DFT results

HfTiSn2S4Se4 (P1) / vdW-DF3-opt2 / electronic density of states near the Fermi level (within about 0.4 eV) 0.269 states/eV per atom / mixing energy relative to TiSnS2Se2 and HfSnS2Se2 in the Cm structure 2.428 meV/atom
NbW4MoC6 (P-6m2, #187) / revTPSS / electronic density of states near the Fermi level (within about 0.4 eV) 0.277 states/eV per atom